Simulation summary

According to TASK, PbLaNaSeTe2 in Cmcm has a mean electron mass of 0.49 electron masses.
At the r²SCAN+D3(BJ) level, TiAs2O6ClF in No. 143 (remark: doubtful) shows a mean electron mass of 2.32 electron masses.
According to DFT (PBEsol), Sb3O4I in No. 123 has a mean electron mass of 0.20 electron masses.
At the DFT-LDA level, GaAl3As3Sb in R3m shows a mean electron mass of 0.11 electron masses.
According to HSE06+D3(BJ), In3GaTe2SeS in No. 8 has a mean electron mass of 0.17 electron masses.
According to MS-B86bl, Al4As3Sb in No. 115 has a mean electron mass of 0.24 electron masses.
According to AM05, CaSiAs2 in No. 122 has a mean electron mass of 0.46 electron masses.
At the HISS+SOC level, Ag2LiAsTeSe3 in P1 shows a mean electron mass of 0.20 electron masses.
According to r²SCAN+D3(BJ), ZnTiO3 in No. 36 (remark: doubtful) has a mean electron mass of 2.23 electron masses.
At the r²SCAN+rVV10 level, HgPbS2 in No. 8 shows a mean electron mass of 0.62 electron masses.
At the DFT-LDA level, CsRb3S2 in No. 115 shows a mean electron mass of 0.32 electron masses.
According to vdW-DF3-opt2, KHg2InSe4 in No. 23 has a mean electron mass of 0.25 electron masses.
According to PBEsol+D3(BJ), Ba2MgO3 in P-3m1 has a mean electron mass of 0.52 electron masses.
At the DFT (PBEsol) level, Sr2ScBiO6 in No. 148 shows a mean electron mass of 0.64 electron masses.
According to r2SCAN meta-GGA, Mg2BeHgZn2TeS5 in No. 1 has a mean electron mass of 0.23 electron masses.
At the DFT (PBEsol) level, Na2CaPbBr6 in No. 146 shows a mean electron mass of 1.14 electron masses.